First-principles data

formula  space group  system  functional  remark  surface energy [J/m2]
(10-10)-oriented CdI2-type palladium ditelluride surface  -  14.0-Å-thick slab  SevenNet-0 (machine-learned potential)  -  0.16
(010)-oriented orthorhombic Ta3CN2 surface  Amm2  18.5-Å-thick slab  PBEsol  doubtful: it includes the strain energy of another functional's geometry  3.37
(001)-oriented baddeleyite-type hafnium(IV) oxide surface  -  5.2-Å-thick slab  PBE  doubtful: it includes the strain energy of another functional's geometry  1.16
(11-20)-oriented trigonal ordered Hg0.5Zn0.5S surface  P3m1  7.9-Å-thick slab  PET-OMat-S (machine-learned potential)  -  0.17
B2 CoAl  Pm-3m  (110) surface, 16.1 Å film  PBE  -  2.12
Mg2CdZnO4  P3m1  (11-20) surface, 6.6 Å film  SevenNet-l3i5 (machine-learned potential)  -  0.93
(010)-oriented cotunnite-type barium dihydride surface  -  6.2-Å-thick slab  PBE  doubtful: it includes the strain energy of another functional's geometry  0.45
(010)-oriented orthorhombic NbW surface  Cmme  6.9-Å-thick slab  PBEsol  doubtful: it includes the strain energy of another functional's geometry  3.20
(111)-oriented CaF2-type cobalt disilicide surface  -  12.4-Å-thick slab  vdW-DF  doubtful: it includes the strain energy of another functional's geometry  1.38
(010)-oriented orthorhombic RhWO2S2 surface  Cmmm  4.0-Å-thick slab  PBEsol  -  1.45
(11-20)-oriented rhombohedral ordered Hg0.8Zn0.2Se surface  R3m  6.5-Å-thick slab  PET-OMAD-S (machine-learned potential)  -  0.22
(11-20)-oriented hexagonal titanium monosulphide surface  P-6m2  11.4-Å-thick slab  PBE  -  1.65